{"compound": "MnFePtNi5", "space_group": "Pmmm, No. 47", "method": "GGA-PBEsol", "formation energy [eV/atom]": -0.13}